Simulation summary

nickel monosilicide (NiSi) (Pnma) was studied in DFT-r2SCAN, where its bulk N(E_F) equals 0.248 states/(eV atom).
niobium phosphide (NbP) (I4₁md) was studied in PBEsol + non-self-consistent spin-orbit coupling on rescaled r²SCAN geometries, where its bulk N(E_F) equals 0.0478 states/(eV atom).
tungsten disilicide (WSi₂) (I4/mmm) was studied in PBEsol on rescaled r²SCAN geometries, where its bulk N(E_F) equals 0.0730 states/(eV atom).
Within PBEsol on rescaled r²SCAN geometries, niobium metal (Nb) (Im-3m) is found to have a bulk N(E_F) of 1.44 states/(eV atom).
Within PBEsol on rescaled r²SCAN geometries, platinum silicide (PtSi) (Pnma) is found to have a bulk N(E_F) of 0.233 states/(eV atom).
PtAl (P213) was studied in RPBE on rescaled r²SCAN geometries, where its bulk N(E_F) equals 0.185 states/(eV atom).
W (Im-3m) was studied in DFT-r2SCAN, where its bulk N(E_F) equals 0.370 states/(eV atom).